## the aqueous equilibrium [SnF3(OH)(H2O)2] + HF ⇌ [SnF4(H2O)2] + H2O
r2SCAN-D4/SMD//B3LYP-D4 with no outer waters results
remark: not checked against measurements, and ωB97M-V/SMD's mean absolute error on binding constants is 8.1 log units
log K at 25 °C: 6.3

## formation of [HfCl3(OH)(H2O)2] and H2O from [HfCl2(OH)2(H2O)2], Cl⁻ and H⁺ in aqueous solution
ωB97M-V/C-PCM//B3LYP-D4 with no outer waters and a literature proton hydration energy results
remark: not checked against measurements, and ωB97M-V/SMD's mean absolute error on binding constants is 8.1 log units
log K at 25 °C: 0.1

## [WO2(OH)2(H2O)2](aq) + C2H4O3 ⇌ [WO(C2H2O3)(OH)2(H2O)](aq) + 2 H2O, ligand, in any protonation state: glycolate
DLPNO-CCSD(T)/CBS//B3LYP-D4 plus ωB97M-V/SMD solvation with no outer waters results
remark: not checked against measurements, and ωB97M-V/SMD's mean absolute error on binding constants is 8.1 log units
log K at 25 °C: 2.5

## 1:1 reaction of aqueous [MoO4]²⁻ with dissolved C6H6O yielding [MoO3(C6H5O)(OH)]²⁻, ligand, in any protonation state: phenolate
r2SCAN-D4/SMD//B3LYP-D4 with 12 explicit outer waters results
remark: not checked against measurements, and ωB97M-V/SMD's mean absolute error on binding constants is 1.8 log units
log K at 25 °C: -9.5

## [WO2(OH)2(H2O)2](aq) + C6H6O3 ⇌ [WO2(C6H5O3)(OH)(H2O)](aq) + 2 H2O, ligand, in any protonation state: maltolate
ωB97M-V/SMD//B3LYP-D4 with 12 explicit outer waters plus a DLPNO-CCSD(T) correction found without them results
remark: not checked against measurements, and ωB97M-V/SMD's mean absolute error on binding constants is 1.8 log units
log K at 25 °C: 7.7

## substitution step from [TaO(OH)3(H2O)2] + H3PO4 to [Ta(HPO4)(OH)3(H2O)2] + H2O in water, ligand, in any protonation state: phosphate
ωB97M-V/SMD//B3LYP-D4 with 12 explicit outer waters results
remark: not checked against measurements, and ωB97M-V/SMD's mean absolute error on binding constants is 1.8 log units
log K at 25 °C: 5.8
standard Gibbs free energy change for the reaction at 25 °C: -33.1 kJ mol⁻¹

## reaction [CrO3(OH)]⁻ + Cl⁻ + H⁺ ⇌ [CrO3Cl]⁻ + H2O in aqueous solution
ωB97M-V/SMD//B3LYP-D4 with 12 explicit outer waters results
remark: not checked against measurements, and ωB97M-V/SMD's mean absolute error on binding constants is 1.8 log units
log K at 25 °C: -1.4
standard Gibbs free energy change for the reaction at 25 °C: 7.9 kJ mol⁻¹

## reaction of [SiO2(OH)2]²⁻ with C6H6O in water to give [SiO2(C6H5O)(OH)]²⁻ and H2O, ligand, in any protonation state: phenolate
LC-ωPBE-D3(BJ)/SMD//B3LYP-D4 with no outer waters results
remark: not checked against measurements, and ωB97M-V/SMD's mean absolute error on binding constants is 8.1 log units
log K at 25 °C: -1.2

## aqueous-phase equilibrium with reactants [VO2(H2O)4]⁺ + C6H8O7 and products [VO(C6H7O7)(OH)(H2O)]⁺ + 3 H2O, ligand, in any protonation state: citrate
LC-ωPBE-D3(BJ)/SMD//B3LYP-D4 with no outer waters results
remark: not checked against measurements, and ωB97M-V/SMD's mean absolute error on binding constants is 8.1 log units
log K at 25 °C: 4.6

## reaction [TaOCl(OH)3(H2O)]⁻ + Cl⁻ + H⁺ ⇌ [TaCl2(OH)4]⁻ + H2O in aqueous solution
DLPNO-CCSD(T)/CBS//B3LYP-D4 plus ωB97M-V/SMD solvation with no outer waters and a literature proton hydration energy results
remark: not checked against measurements, and ωB97M-V/SMD's mean absolute error on binding constants is 8.1 log units
log K at 25 °C: 6.2

## substitution step from [B(OH)3] + C6H8O7 to [B(C6H6O7)(OH)(H2O)] + H2O in water, ligand, in any protonation state: citrate
ωB97M-V/C-PCM//B3LYP-D4 with no outer waters results
remark: not checked against measurements, and ωB97M-V/SMD's mean absolute error on binding constants is 8.1 log units
log K at 25 °C: -4.0

## reaction of [Si(C2H4NO2)(OH)5]²⁻ with C2H5NO2 in water to give [Si(C2H4NO2)2(OH)4]²⁻ and H2O, ligand, in any protonation state: glycinate
ωB97M-V/SMD//B3LYP-D4 with 12 explicit outer waters results
remark: not checked against measurements, and ωB97M-V/SMD's mean absolute error on binding constants is 1.8 log units
log K at 25 °C: -0.9
standard Gibbs free energy change for the reaction at 25 °C: 5.4 kJ mol⁻¹

## formation of [VO2F2]⁻ and H2O from [VO2F(OH)]⁻ and HF in aqueous media
PBE0-D3(BJ)/SMD//B3LYP-D4 with 12 explicit outer waters results
remark: not checked against measurements, and ωB97M-V/SMD's mean absolute error on binding constants is 1.8 log units
log K at 25 °C: -0.4

## the aqueous equilibrium [Sb(OH)3] + C4H6O6 ⇌ [Sb(C4H4O6)(OH)(H2O)] + H2O, ligand, in any protonation state: L-tartrate
ωB97M-V/SMD//B3LYP-D4 with no outer waters results
remark: not checked against measurements, and ωB97M-V/SMD's mean absolute error on binding constants is 8.1 log units
log K at 25 °C: 2.6
standard Gibbs free energy change for the reaction at 25 °C: -15.1 kJ mol⁻¹

## reaction [Zr(OH)2(H2O)6]²⁺ + HF ⇌ [ZrF(OH)(H2O)6]²⁺ + H2O in aqueous solution
ωB97M-V/C-PCM//B3LYP-D4 with no outer waters results
remark: not checked against measurements, and ωB97M-V/SMD's mean absolute error on binding constants is 8.1 log units
log K at 25 °C: 9.5

## formation of [VO(O2)(OH)2]⁻ and H2O from [VO2(OH)2]⁻ and H2O2 in aqueous media, ligand, in any protonation state: peroxide
PBE0-D3(BJ)/SMD//B3LYP-D4 with 12 explicit outer waters results
remark: not checked against measurements, and ωB97M-V/SMD's mean absolute error on binding constants is 1.8 log units
log K at 25 °C: 4.8

## substitution step from [WO2(C2H4NO2)(OH)(H2O)] + C2H5NO2 to [WO2(C2H4NO2)(C2H5NO2)(OH)] + H2O in water, ligand, in any protonation state: glycinate
LC-ωPBE-D3(BJ)/SMD//B3LYP-D4 with no outer waters results
remark: not checked against measurements, and ωB97M-V/SMD's mean absolute error on binding constants is 8.1 log units
log K at 25 °C: 3.2

## formation of [NbF6]⁻ and H2O from [NbF5(OH)]⁻ and HF in aqueous media
DLPNO-CCSD(T)/CBS//B3LYP-D4 plus ωB97M-V/SMD solvation with no outer waters results
remark: not checked against measurements, and ωB97M-V/SMD's mean absolute error on binding constants is 8.1 log units
log K at 25 °C: 6.6

## formation of [SbF2(OH)2]⁻ and H2O from [SbF(OH)3]⁻ and HF in aqueous media
PBE0-D3(BJ)/SMD//B3LYP-D4 with 12 explicit outer waters results
remark: not checked against measurements, and ωB97M-V/SMD's mean absolute error on binding constants is 1.8 log units
log K at 25 °C: 5.0

## substitution step from [Si(OH)4] + C4H6O6 to [Si(C4H5O6)(OH)3] + H2O in water, ligand, in any protonation state: L-tartrate
r2SCAN-D4/SMD//B3LYP-D4 with 12 explicit outer waters results
remark: not checked against measurements, and ωB97M-V/SMD's mean absolute error on binding constants is 1.8 log units
log K at 25 °C: -0.2

## the aqueous equilibrium [WO2(OH)2(H2O)2] + C6H5NO2 ⇌ [WO2(C6H4NO2)(OH)(H2O)] + 2 H2O, ligand, in any protonation state: picolinate
PBE0-D3(BJ)/SMD//B3LYP-D4 with no outer waters results
remark: not checked against measurements, and ωB97M-V/SMD's mean absolute error on binding constants is 8.1 log units
log K at 25 °C: 6.4

## substitution step from [Zr(OH)4(H2O)2] + C3H6O3 to [Zr(C3H4O3)(OH)2(H2O)3] + H2O in water, ligand, in any protonation state: L-lactate
ωB97M-V/SMD//B3LYP-D4 with no outer waters results
remark: not checked against measurements, and ωB97M-V/SMD's mean absolute error on binding constants is 8.1 log units
log K at 25 °C: 5.7
standard Gibbs free energy change for the reaction at 25 °C: -32.4 kJ mol⁻¹

## substitution step from [MoO2F(OH)(H2O)2] + HF to [MoO2F2(H2O)2] + H2O in water
ωB97M-V/SMD//B3LYP-D4 with 12 explicit outer waters plus a DLPNO-CCSD(T) correction found without them results
remark: not checked against measurements, and ωB97M-V/SMD's mean absolute error on binding constants is 1.8 log units
log K at 25 °C: 2.2

## formation of [TiO(SO4)(H2O)4] from [Ti(OH)4(H2O)2], HSO4⁻ and H⁺ in aqueous solution with release of H2O, ligand, in any protonation state: sulfate
PBE0-D3(BJ)/SMD//B3LYP-D4 with no outer waters and a literature proton hydration energy results
remark: not checked against measurements, and ωB97M-V/SMD's mean absolute error on binding constants is 8.1 log units
log K at 25 °C: 8.8

## substitution step from [Sn(OH)4(H2O)2] + HF to [SnF(OH)3(H2O)2] + H2O in water
LC-ωPBE-D3(BJ)/SMD//B3LYP-D4 with no outer waters results
remark: not checked against measurements, and ωB97M-V/SMD's mean absolute error on binding constants is 8.1 log units
log K at 25 °C: 8.9

## substitution step from [WO2(C3H3O4)(OH)(H2O)] + C3H4O4 to [WO2(C3H3O4)2(H2O)] + H2O in water, ligand, in any protonation state: malonate
ωB97M-V/SMD//B3LYP-D4 with 12 explicit outer waters results
remark: not checked against measurements, and ωB97M-V/SMD's mean absolute error on binding constants is 1.8 log units; a species often fell apart among outer waters
log K at 25 °C: -0.5
standard Gibbs free energy change for the reaction at 25 °C: 2.9 kJ mol⁻¹

## aqueous 1:1 reaction between [TiO(OH)4]²⁻ and neutral C2H4O3 yielding [TiO(C2H2O3)(OH)2]²⁻ with loss of 2 H2O, ligand, in any protonation state: glycolate
r2SCAN-D4/SMD//B3LYP-D4 with no outer waters results
remark: not checked against measurements, and ωB97M-V/SMD's mean absolute error on binding constants is 8.1 log units
log K at 25 °C: 16.0

## 1:1 reaction of aqueous [MoO3(C2H3O2)(OH)]²⁻ with dissolved C2H4O2 yielding [MoO3(C2H3O2)2(H2O)]²⁻, ligand, in any protonation state: acetate
r2SCAN-D4/SMD//B3LYP-D4 with no outer waters results
remark: not checked against measurements, and ωB97M-V/SMD's mean absolute error on binding constants is 8.1 log units
log K at 25 °C: 2.6

## formation of [SiF5(H2O)]⁻ and H2O from [SiF4(OH)(H2O)]⁻ and HF in aqueous media
r2SCAN-D4/SMD//B3LYP-D4 with 12 explicit outer waters results
remark: not checked against measurements, and ωB97M-V/SMD's mean absolute error on binding constants is 1.8 log units
log K at 25 °C: 5.3

## addition of neutral C3H4O4 to [Si(C3H3O4)(OH)3] yielding [Si(C3H2O4)(C3H3O4)(OH)(H2O)2] in aqueous medium, ligand, in any protonation state: malonate
ωB97M-V/C-PCM//B3LYP-D4 with no outer waters results
remark: not checked against measurements, and ωB97M-V/SMD's mean absolute error on binding constants is 8.1 log units
log K at 25 °C: -10.9

## formation of [MoOCl2(OH)(H2O)2] and H2O from [MoOCl(OH)2(H2O)2], Cl⁻ and H⁺ in aqueous solution
LC-ωPBE-D3(BJ)/SMD//B3LYP-D4 with no outer waters and a literature proton hydration energy results
remark: not checked against measurements, and ωB97M-V/SMD's mean absolute error on binding constants is 8.1 log units
log K at 25 °C: 7.9

## substitution step from [CrO2F(OH)] + HF to [CrO2F2] + H2O in water
LC-ωPBE-D3(BJ)/SMD//B3LYP-D4 with no outer waters results
remark: not checked against measurements, and ωB97M-V/SMD's mean absolute error on binding constants is 8.1 log units
log K at 25 °C: -1.0